Simulation summary

thermal ALD of Rh on Rh(211) from Rh(CH2CHCH2)3, then O3, doses: 10 Pa for 2 s then 100 Pa for 10 s, with 5 s purges; a mean-field microkinetic model on r2SCAN+rVV10//rev-vdW-DF2 (worse than guessing on published processes) (remark: this model missed its lab check; every site acts as a step edge in the model; the precursor already loosens a ligand as it lands; the model has no sink for the precursor's carbon, so any that stays limits growth; saturation is unsure, as dense layers rebuild the surface; the slab's lower magnetic state isn't used; self-limited growth); net Rh atom uptake per ALD cycle at 300 °C: 2.7 atoms/nm²; net Rh atom uptake per ALD cycle at 400 °C: 2.4 atoms/nm²